{"formula": "free-standing Hf0.5Zr0.5O2 slab (parent phase: polar orthorhombic Pca21, orientation: (001), cation layers: 6)", "case": "polar axis c, Hf and Zr in alternate planes, 1×2 cell, with 2 × (OH⁻ added on the positive face and H⁺ added on the negative face), doped with 2 N for O and 1 O vacancy per 53 Å² cell, dopants in the middle layers", "xc": "r2SCAN+rVV10", "remark": "not checked against measurements; includes the doped film's leaving its phase", "mean change on doping in the bond vectors of cation layer 1 (counted from the polarization's positive face) [Å]": 0.29, "mean change on doping in the bond vectors of cation layer 2 (counted from the polarization's positive face) [Å]": 0.30, "mean change on doping in the bond vectors of cation layer 3 (counted from the polarization's positive face) [Å]": 0.31, "mean change on doping in the bond vectors of cation layer 4 (counted from the polarization's positive face) [Å]": 0.40, "mean change on doping in the bond vectors of cation layer 5 (counted from the polarization's positive face) [Å]": 0.62, "mean change on doping in the bond vectors of cation layer 6 (counted from the polarization's positive face) [Å]": 0.60}
{"formula": "amorphous gallium-zinc oxide (1:2 Ga:Zn)", "case": "Ga atom (neighbours O at 1.79, 1.82 and 1.86 Å; H at 1.68 Å; nearest metal Zn at 3.17 Å; 1.68 Å from the defect) at an O vacancy holding one H (charge +1; as H on metal; the missing O was bonded to 1 Ga and 2 Zn; nearest metals Ga at 1.8 Å, Zn at 1.9 Å, Zn at 2.4 Å, Zn at 3.3 Å and Zn at 3.4 Å)", "xc": "LAK on r2SCAN geometries", "remark": "such values missed their lab check; a learned potential made the glass", "quadrupole coupling C_Q of ⁷¹Ga [MHz]": -11.5, "field-gradient asymmetry η": 0.87}
{"formula": "(101) surface of α-cristobalite SiO2 with 4.9 Q³ silanols/nm²", "case": "band of the Hf-H stretch of HfH bonded to two Cl and two O (one mode per cell) at the reacting site after the step O-HfCl3* + H2 → O-HfHCl2* + HCl (earlier: HfCl4 binds at O-H and loses Cl as HCl), A_cell = 1.6 nm²", "xc": "rev-vdW-DF2", "remark": "the product may have lower forms", "mean length of the stretching bonds [Å]": 1.855}
{"formula": "sapphire (Al2O3)", "case": "Zr_Al–Ge_Al, charge -1, spin 1/2, about C3 symmetry, nucleus: Ge with 3 O at 2.00 to 2.01 Å, part of the defect and with the most spin", "xc": "DD-PBE0 on HSE06 geometries", "quadrupole coupling eQVzz/h of ⁷³Ge [MHz]": 138, "net spin on the atom (in its Voronoi cell) [electrons]": 0.415}
{"formula": "wurtzite BeO", "sg": "P63mc", "case": "B on Be's site, net spin 0 μB at charge -1 and 1 μB at charge -2", "xc": "HISS", "remark": "it has rearranged away from the named sites; one charge is never the lowest (negative U); one vibration describes it poorly; from an extrapolated curve; such barriers missed their lab check, and real ones can be far lower", "Marcus capture barrier (electron capture at charge -1) [eV]": 0.35}
{"formula": "atomic H coadsorbed with 4.8 preadsorbed I atoms per nm² on Ir(111)", "case": "lateral cell area: 1.03 nm²", "xc": "RPBE//rev-vdW-DF2", "remark": "the same calculation in rev-vdW-DF2 missed its lab check on clean surfaces", "formation energy (against H2(g)) [eV]": -0.31, "change in adsorption energy from the clean surface (positive if weaker) [eV]": 0.06}
{"formula": "monoclinic HfO2(010) between TiN(001) electrodes with 7.5 more O per nm²", "case": "H on O's site (2.0 Å into the monoclinic HfO2(010) from the electrode's outer plane; nearest its centre are H at 0.0 Å, O at 1.0 Å and O at 1.5 Å) in a stack", "xc": "PBEsol on r2SCAN geometries", "remark": "atoms' shifts narrowly missed their lab check; one small model of the interface; includes a wider rearrangement of the stack; atoms move off their sites", "initial-state O 1s binding-energy shift caused by the defect (one atom 1.0 Å from the defect's centre) [eV]": 0.61, "initial-state O 1s binding-energy shift caused by the defect (one atom 1.5 Å from the defect's centre) [eV]": -0.64, "initial-state O 1s binding-energy shift caused by the defect (one atom 2.5 Å from the defect's centre) [eV]": 0.20, "initial-state N 1s binding-energy shift caused by the defect (one atom 2.5 Å from the defect's centre) [eV]": 0.28, "initial-state Ti 2p binding-energy shift caused by the defect (one atom 2.5 Å from the defect's centre) [eV]": -0.04, "initial-state Ti 2p binding-energy shift caused by the defect (one atom 2.7 Å from the defect's centre) [eV]": 0.22}
{"formula": "hydroxylated m-HfO2(-111) with 2.3 terminal and 2.3 bridging OH per nm²", "case": "reaction O-H* + SiH(NMe2)3 → O-SiH(NMe2)2* + HNMe2 (first ligand exchange), lateral cell size 1.31 nm²", "xc": "r2SCAN+rVV10", "remark": "other bonds change too", "highest occupied level of the slab (after the step, with any gaseous product gone, relative to vacuum) [eV]": -4.98, "lowest unoccupied level of the slab (after the step, with any gaseous product gone, relative to vacuum) [eV]": -1.73, "change in the cell's outward dipole (after the step, with any gaseous product gone, from the surface before the step) [e Å]": 0.32}